bare RuAl (110) substrate, surface Al atom (bonded to 6 Ru and 4 Al, and to C of the adsorbate; level with the adsorbate-free surface's top heavy atom) beside intact adsorbed CH3, coverage 1.00 per nm² by r²SCAN on r²SCAN+rVV10 geometries → ground-state Bader charge of Al 1.90 e, q_Bader(Al) with the core hole (hole charge included) 0.56 e
Al2O3(0001) (α phase, clean surface), surface Al atom (bonded to 6 O; 0.7 Å below the adsorbate-free surface's top heavy atom) beside reacted GeCl4 (split into Cl3Ge (on Al and O) and Cl (on Al)), coverage 0.73 per nm² by r²SCAN on r²SCAN+rVV10 geometries (remark: other products may be lower) → ground-state Bader charge of Al 2.49 e, q_Bader(Al) with the core hole (hole charge included) 2.93 e
wurtzite AlN (P63mc, hexagonal), sulfur on the nitrogen site next to a nitrogen vacancy, charge 0, atom: Al with 2 N at 1.89 to 1.90 Å, 1 S at 2.31 Å and 1 Al at 2.54 Å, 1.7 Å from the defect by r2SCAN meta-GGA → ground-state Bader charge of Al 1.02 e, shift in the QTAIM atomic charge of Al from its value in the defect-free crystal -1.38 e